Relaxed structures from a DFT study of atomic H adsorbed on Ru/Si-terminated CsCl-type RuSi(110) precovered with 12.3 H per nm²

They can include metastable forms and reference structures, such as a clean host or a free molecule. Learned potentials proposed many of the starting structures, and made any amorphous part.

A slab (H13Ru32Si32), relaxed in rev-vdW-DF2 with the first 32 atoms held:
77
Lattice="10.1525 0 0 -3.3842 9.5719 0 0 0 20" pbc="T T F"
Ru 0.846 1.196 6
Si 3.384 1.196 6
Ru 5.922 1.196 6
Si 8.46 1.196 6
Si 0 3.59 6
Ru 2.538 3.59 6
Si 5.076 3.59 6
Ru 7.614 3.59 6
Ru -0.846 5.982 6
Si 1.692 5.982 6
Ru 4.23 5.982 6
Si 6.768 5.982 6
Si -1.692 8.375 6
Ru 0.846 8.375 6
Si 3.384 8.375 6
Ru 5.922 8.375 6
Si 0 0 8.072
Ru 2.538 0 8.072
Si 5.076 0 8.072
Ru 7.614 0 8.072
Ru -0.846 2.393 8.072
Si 1.692 2.393 8.072
Ru 4.23 2.393 8.072
Si 6.768 2.393 8.072
Si -1.692 4.786 8.072
Ru 0.846 4.786 8.072
Si 3.384 4.786 8.072
Ru 5.922 4.786 8.072
Ru -2.538 7.179 8.072
Si 0 7.179 8.072
Ru 2.538 7.179 8.072
Si 5.076 7.179 8.072
Ru 5.905 1.209 10.134
Ru 2.555 3.577 10.134
Ru -0.844 5.981 10.105
Ru 5.92 8.377 10.105
Ru 0.844 1.194 10.16
Si 3.385 1.197 10.196
Si 8.475 1.204 10.186
Si -0.015 3.581 10.186
Si 5.076 3.59 10.196
Ru 7.616 3.592 10.16
Si 1.694 5.999 10.186
Ru 4.232 5.985 10.16
Si 6.76 5.97 10.183
Si -1.683 8.388 10.183
Ru 0.845 8.373 10.16
Si 3.381 8.359 10.186
Si 5.096 0.005 12.194
Ru 7.606 0.005 12.173
Si 1.69 2.413 12.194
Si 6.77 2.373 12.194
Si -1.651 4.83 12.229
Ru 0.853 4.78 12.173
Si 3.365 4.781 12.194
Si -0.028 7.126 12.229
Ru -2.538 7.18 12.172
Si 5.104 7.232 12.228
Si 6.728 9.528 12.228
Ru 2.543 0.006 12.257
Ru -0.846 2.392 12.264
Ru 4.231 2.394 12.269
Ru 5.919 4.781 12.257
Ru 2.538 7.178 12.264
H 1.783 0.538 13.604
H -0.098 1.852 13.613
H 4.996 1.853 13.614
H 3.466 2.934 13.614
H 8.558 2.932 13.613
H 6.678 4.249 13.604
H 5.166 5.321 13.604
H 3.296 6.651 13.613
H 1.779 7.704 13.613
H -0.086 9.041 13.605
H 7.449 0.116 13.799
H 1.014 4.666 13.799
H 7.608 7.184 13.811

A slab (H13Ru32Si32), relaxed in rev-vdW-DF2 with the first 32 atoms held:
77
Lattice="10.1525 0 0 -3.3842 9.5719 0 0 0 20" pbc="T T F"
Ru 0.846 1.196 6
Si 3.384 1.196 6
Ru 5.922 1.196 6
Si 8.46 1.196 6
Si 0 3.59 6
Ru 2.538 3.59 6
Si 5.076 3.59 6
Ru 7.614 3.59 6
Ru -0.846 5.982 6
Si 1.692 5.982 6
Ru 4.23 5.982 6
Si 6.768 5.982 6
Si -1.692 8.375 6
Ru 0.846 8.375 6
Si 3.384 8.375 6
Ru 5.922 8.375 6
Si 0 0 8.072
Ru 2.538 0 8.072
Si 5.076 0 8.072
Ru 7.614 0 8.072
Ru -0.846 2.393 8.072
Si 1.692 2.393 8.072
Ru 4.23 2.393 8.072
Si 6.768 2.393 8.072
Si -1.692 4.786 8.072
Ru 0.846 4.786 8.072
Si 3.384 4.786 8.072
Ru 5.922 4.786 8.072
Ru -2.538 7.179 8.072
Si 0 7.179 8.072
Ru 2.538 7.179 8.072
Si 5.076 7.179 8.072
Ru 0.83 1.209 10.13
Ru 2.554 3.576 10.131
Ru -0.849 5.986 10.107
Ru 0.854 8.364 10.131
Ru 5.908 8.388 10.13
Si 3.393 1.216 10.187
Ru 5.922 1.192 10.166
Si 8.467 1.19 10.193
Si -0.012 3.577 10.183
Si 5.074 3.593 10.198
Ru 7.617 3.594 10.161
Si 1.686 6.002 10.182
Ru 4.229 5.982 10.16
Si 6.766 5.965 10.186
Si -1.684 8.368 10.17
Si 3.383 8.374 10.195
Si 0.025 0.002 12.215
Ru 2.539 0.008 12.167
Si 1.693 2.382 12.217
Si 6.77 2.402 12.177
Ru 0.85 4.778 12.167
Si 3.359 4.759 12.192
Si -1.653 4.852 12.232
Si 5.106 7.195 12.189
Ru 7.6 7.184 12.175
Si 1.647 9.537 12.201
Ru 4.242 2.406 12.269
Ru 9.293 2.383 12.261
Ru 5.922 4.782 12.262
Si -0.027 7.164 12.268
Ru 2.543 7.182 12.263
Ru 4.233 9.565 12.26
H 6.844 0.522 13.601
H -0.098 1.831 13.604
H 4.993 1.872 13.619
H 3.471 2.945 13.611
H 8.555 2.925 13.615
H 6.68 4.265 13.615
H 5.155 5.324 13.601
H 3.31 6.653 13.605
H 1.795 7.698 13.626
H 5.004 9.036 13.606
H 2.424 0.077 13.798
H 0.98 4.686 13.797
H 7.385 7.344 13.79

A slab (H13Ru32Si32), relaxed in rev-vdW-DF2 with the first 32 atoms held:
77
Lattice="10.1525 0 0 -3.3842 9.5719 0 0 0 20" pbc="T T F"
Ru 0.846 1.196 6
Si 3.384 1.196 6
Ru 5.922 1.196 6
Si 8.46 1.196 6
Si 0 3.59 6
Ru 2.538 3.59 6
Si 5.076 3.59 6
Ru 7.614 3.59 6
Ru -0.846 5.982 6
Si 1.692 5.982 6
Ru 4.23 5.982 6
Si 6.768 5.982 6
Si -1.692 8.375 6
Ru 0.846 8.375 6
Si 3.384 8.375 6
Ru 5.922 8.375 6
Si 0 0 8.072
Ru 2.538 0 8.072
Si 5.076 0 8.072
Ru 7.614 0 8.072
Ru -0.846 2.393 8.072
Si 1.692 2.393 8.072
Ru 4.23 2.393 8.072
Si 6.768 2.393 8.072
Si -1.692 4.786 8.072
Ru 0.846 4.786 8.072
Si 3.384 4.786 8.072
Ru 5.922 4.786 8.072
Ru -2.538 7.179 8.072
Si 0 7.179 8.072
Ru 2.538 7.179 8.072
Si 5.076 7.179 8.072
Ru 0.829 1.209 10.134
Ru 7.632 3.577 10.134
Ru 4.232 5.982 10.104
Ru 0.844 8.377 10.105
Si 3.399 1.205 10.186
Ru 5.921 1.194 10.16
Si 8.461 1.197 10.195
Si 0 3.589 10.195
Ru 2.54 3.592 10.159
Si 5.062 3.582 10.186
Ru -0.844 5.985 10.159
Si 1.684 5.97 10.182
Si 6.771 5.999 10.186
Si -1.695 8.358 10.186
Si 3.393 8.389 10.183
Ru 5.921 8.373 10.159
Si 0.02 0.005 12.194
Ru 2.531 0.004 12.174
Si 1.694 2.373 12.194
Si 6.767 2.414 12.194
Si 3.425 4.83 12.229
Ru 5.929 4.781 12.173
Si 8.441 4.781 12.194
Si 5.049 7.126 12.23
Si 0.028 7.232 12.229
Ru 2.538 7.18 12.172
Si 1.652 9.528 12.228
Ru 7.62 0.005 12.256
Ru -0.846 2.394 12.268
Ru 4.23 2.392 12.264
Ru 0.844 4.781 12.256
Ru -2.538 7.178 12.264
H 6.862 0.541 13.603
H -0.075 1.853 13.611
H 4.979 1.854 13.613
H 3.478 2.929 13.613
H 8.539 2.933 13.613
H 1.607 4.254 13.603
H 0.091 5.318 13.605
H -1.78 6.647 13.611
H 6.858 7.704 13.614
H 4.987 9.03 13.603
H 2.374 0.115 13.799
H 6.095 4.663 13.797
H 2.533 7.186 13.81
